Compound, Space group, Case, Functional, Remark, Result
CoMo2, "I4/mcm, No. 140", [110] axis strained uniaxially by -2.25%, BLYP, -, average DOS within approximately ±0.2 eV of the Fermi level 1.125 states/eV per atom
Hf3Al, Pm-3n, -, r²SCAN, -, average DOS within approximately ±0.2 eV of the Fermi level 0.911 states/eV per atom; VRH shear modulus G 62.46 GPa; Hill-averaged Young's modulus 158.0 GPa; stiffness matrix element C11 218.6 GPa; stiffness matrix element C12 58.94 GPa; stiffness matrix element C44 52.98 GPa
Cr4Ir4Ru, "Imm2, No. 44", -, mBEEF, "doubtful: the average over energy may be far from the value at the Fermi level itself, and can even change the other way", average DOS within approximately ±0.2 eV of the Fermi level 1.065 states/eV per atom
Fe2MnPd5Pt2, "P4mm, No. 99", -, vdW-DF2, -, average DOS within approximately ±0.2 eV of the Fermi level 0.938 states/eV per atom; spin polarisation in the vicinity of the Fermi level -35.73 %; maximum site-projected spin moment 3.876 μB
Y4SeTe2, R-3m, -, LDA, -, average DOS within approximately ±0.2 eV of the Fermi level 0.938 states/eV per atom
AuSb2Si4, "C2/m, No. 12", -, r2SCAN+SOC, -, average DOS within approximately ±0.2 eV of the Fermi level 0.298 states/eV per atom
MoRh, "P4/mmm, No. 123", -, PBEsol, -, average DOS within approximately ±0.2 eV of the Fermi level 0.512 states/eV per atom; ⟨vF⟩ 7.329 10⁵ m/s
CW2Zn, "R-3m, No. 166", -, LDA, -, average DOS within approximately ±0.2 eV of the Fermi level 0.475 states/eV per atom; ⟨vF⟩ 4.088 10⁵ m/s
CoInSc3, "P6_3/mmc, No. 194", -, r2SCAN-L, -, average DOS within approximately ±0.2 eV of the Fermi level 0.948 states/eV per atom
AuNi3S, "Pm-3m, No. 221", -, r²SCAN, doubtful, average DOS within approximately ±0.2 eV of the Fermi level 0.592 states/eV per atom
CoNi2Zn, "P4mm, No. 99", -, r²SCAN, -, average DOS within approximately ±0.2 eV of the Fermi level 0.697 states/eV per atom; ⟨vF⟩ 3.283 10⁵ m/s; spin polarisation in the vicinity of the Fermi level -53.10 %; maximum site-projected spin moment 1.827 μB
Al2As3In2N, "P3m1, No. 156", -, PBEsol, -, average DOS within approximately ±0.2 eV of the Fermi level 0.083 states/eV per atom